Computed values

Task: estimate the SevenNet-l3i5 (machine-learned potential) result for a nitrogen dopant on an oxygen site (N_O) (next to 2 Ti) in Ba3O9PbTi2 (P-3m1) (substitution level 1/18).
Answer: substitution energy 4.9 eV

Q: What does r2SCAN give for In substituting for Sn in KSnH (P-1) (1 in 12)?
A: The substitution energy is 0.5 eV.

Q: What does r2SCAN give for a rhodium dopant on a tin site (Rh_Sn) in Cu2HgSnTe4 (I-42m) (substitution level 1/4)?
A: The substitution energy is 0.8 eV.

Task: estimate the rVV10 result for a cadmium dopant on a bismuth site (Cd_Bi) in BiSb5Te9 (P3m1) (substitution level 1/4) (remark: doubtful).
Answer: substitution energy 0.3 eV